{"compound": "fcc Cu Σ3(112)[1-10] symmetrical tilt grain boundary with Ag solute", "system": "solute at its minimum-energy site, area per solute 0.63 nm²", "method": "r2SCAN meta-GGA", "shortest Ag-Cu distance from the solute [Å]": 2.54, "Bader charge of the Ag solute [e]": -0.11, "Voronoi volume of the Ag solute [Å³]": 13.4}